{"formula": "Ru GB (11-21) with interstitial impurities (O at site 1, C at site 3)", "xc": "r²SCAN (our DFT code, relaxing)", "segregation energy normalised per defect [eV]": -0.344, "grain-boundary free volume [Å]": 0.732, "grain boundary specific resistivity [fΩ m²]": 0.8168}
{"formula": "Σ13(320) grain boundary in Cu with S at interstitial sites 1 and 3", "xc": "PET-MAD (a learned potential)", "segregation energy normalised per defect [eV]": -0.764, "grain-boundary free volume [Å]": 1.66}
{"formula": "second variant of the Σ7(123) boundary in cobalt with phosphorus occupying interstice 1 and boron occupying interstices 2 and 3", "xc": "DFT (r2SCAN)", "segregation energy normalised per defect [eV]": -1.44, "grain boundary energy [J/m2]": -1.45, "grain-boundary free volume [Å]": 0.822}
{"formula": "Σ = 19 (331) boundary in rhodium with hydrogen occupying interstice 2 and silicon substituting for the small-volume boundary atom", "xc": "r²SCAN (our DFT code, on a learned potential's structure, mesh ang: 48)", "segregation energy normalised per defect [eV]": -0.0469}
{"formula": "a (11-21) grain boundary in Ru with S for its tight atom", "xc": "r²SCAN (our DFT code, relaxing)", "segregation energy normalised per defect [eV]": -0.487, "grain-boundary free volume [Å]": 0.764, "grain boundary specific resistivity [fΩ m²]": 0.8008}
{"formula": "a Σ9(114) grain boundary in Cu with C in hole 2 and S for its tight atom", "xc": "PET-MAD (a learned potential)", "segregation energy normalised per defect [eV]": 0.13, "grain boundary energy [J/m2]": 0.838, "grain-boundary free volume [Å]": 0.942}
{"formula": "Σ13(510) Cu grain boundary with C at interstitial site 1 and C substituted at the tight site", "xc": "PET-MAD (a learned potential)", "segregation energy normalised per defect [eV]": -0.257, "grain boundary energy [J/m2]": 0.677, "grain-boundary free volume [Å]": 0.558}
{"formula": "a Σ3(112) grain boundary in Mo with S for its roomy atom, in a 2-fold cell", "xc": "DFT (r2SCAN)", "segregation energy normalised per defect [eV]": -1.05, "grain boundary energy [J/m2]": -0.0113, "grain-boundary free volume [Å]": 0.588, "grain boundary specific resistivity [fΩ m²]": 1.129}
{"formula": "Cu Σ7(123) GB with interstitial Si at site 1", "xc": "PET-MAD (a learned potential)", "segregation energy normalised per defect [eV]": -0.2, "grain boundary energy [J/m2]": 0.79, "grain-boundary free volume [Å]": 0.802}
{"formula": "a Σ5(310) grain boundary in Mo with O in hole 1 and C in hole 3 and C for its tight atom", "xc": "PET-MAD (a learned potential)", "segregation energy normalised per defect [eV]": -1.75, "grain-boundary free volume [Å]": 1.27}
{"formula": "Σ17(530) boundary in molybdenum whose interstice 2 is occupied by oxygen", "xc": "PET-MAD (a learned potential)", "segregation energy normalised per defect [eV]": -2.24, "grain boundary energy [J/m2]": 0.543, "grain-boundary free volume [Å]": 0.347}
{"formula": "Σ5 twist (100) grain boundary in Mo, second form, with its roomy atom taken out", "xc": "PET-MAD (a learned potential)", "segregation energy normalised per defect [eV]": -0.241, "grain boundary energy [J/m2]": 3.05, "grain-boundary free volume [Å]": 0.685}
{"formula": "a (10-11) grain boundary in Ru with its tight atom taken out", "xc": "LDA (Quantum ESPRESSO, on a learned potential's structure)", "segregation energy normalised per defect [eV]": -1.71, "grain boundary energy [J/m2]": 2.42}
{"formula": "Σ11(113) iridium boundary with its compressed lattice site occupied by Si solute", "xc": "PET-MAD (a learned potential)", "segregation energy normalised per defect [eV]": -0.127, "grain boundary energy [J/m2]": 0.29, "grain-boundary free volume [Å]": 1.15}
{"formula": "a Σ11(113) grain boundary in Ir with P in hole 1", "xc": "PET-MAD (a learned potential)", "segregation energy normalised per defect [eV]": -0.741, "grain boundary energy [J/m2]": -0.509, "grain-boundary free volume [Å]": 0.948}
{"formula": "Σ19(116) grain boundary in Cu with a vacancy at the loose site", "xc": "PET-MAD (a learned potential, grain ang: 20, relaxed ang: 16)", "segregation energy normalised per defect [eV]": -0.0823, "grain boundary energy [J/m2]": 1.23, "grain-boundary free volume [Å]": 0.498}
{"formula": "Mo Σ3(112) CSL boundary with C solute in interstitial void no. 1 (2-fold simulation cell)", "xc": "PET-MAD (a learned potential)", "segregation energy normalised per defect [eV]": -1.28, "grain-boundary free volume [Å]": 0.300}
{"formula": "a Σ5(210) grain boundary in Co with B in hole 1 and H in hole 2 and B in hole 3", "xc": "PET-OMATPES (a learned potential)", "segregation energy normalised per defect [eV]": -1.13, "grain boundary energy [J/m2]": -2.43, "grain-boundary free volume [Å]": 0.928}
{"formula": "Σ11(332) grain boundary in Mo with substitutional O at the loose site and substitutional S at the tight site", "xc": "DFT (r2SCAN)", "segregation energy normalised per defect [eV]": -1.68, "grain-boundary free volume [Å]": 1.41, "grain boundary specific resistivity [fΩ m²]": 1.391}
{"formula": "(10-12) grain boundary in ruthenium doped interstitially with carbon at position 1", "xc": "DFT (r2SCAN)", "segregation energy normalised per defect [eV]": -0.274, "grain boundary energy [J/m2]": 0.747, "grain-boundary free volume [Å]": 0.449, "grain boundary specific resistivity [fΩ m²]": 0.7226}
{"formula": "Σ5(210) boundary in rhodium modeled in a 2-fold cell with an interstitial phosphorus impurity at site 1", "xc": "PET-MAD (a learned potential)", "segregation energy normalised per defect [eV]": -2.10, "grain boundary energy [J/m2]": 0.328, "grain-boundary free volume [Å]": 0.616}
{"formula": "(10-12) grain boundary in ruthenium with one boron atom in each of interstices 1, 2 and 3", "xc": "PET-MAD (a learned potential)", "segregation energy normalised per defect [eV]": -1.09, "grain-boundary free volume [Å]": 1.15}
{"formula": "Σ = 9 (114) CSL boundary in tungsten (second configuration) doped interstitially with Si at site 1", "xc": "PET-MAD (a learned potential)", "segregation energy normalised per defect [eV]": -1.91, "grain-boundary free volume [Å]": 0.575}
{"formula": "Cu Σ7(111) twist GB with P_Cu at the compressed site", "xc": "PET-MAD (a learned potential, grain ang: 19, relaxed ang: 12)", "segregation energy normalised per defect [eV]": -0.118, "grain boundary energy [J/m2]": 0.325, "grain-boundary free volume [Å]": 0.428}
{"formula": "second structural variant of the Σ5(210) copper grain boundary with oxygen occupying interstice 1", "xc": "DFT (r2SCAN)", "segregation energy normalised per defect [eV]": -0.96, "grain boundary energy [J/m2]": 0.568, "grain-boundary free volume [Å]": 0.497, "grain boundary specific resistivity [fΩ m²]": 0.5691}
{"formula": "Σ5(310) boundary in tungsten modeled in a 2-fold cell with an interstitial hydrogen impurity at site 1", "xc": "PET-MAD (a learned potential, grain ang: 16, relaxed ang: 12)", "segregation energy normalised per defect [eV]": -1.07, "grain-boundary free volume [Å]": 0.354}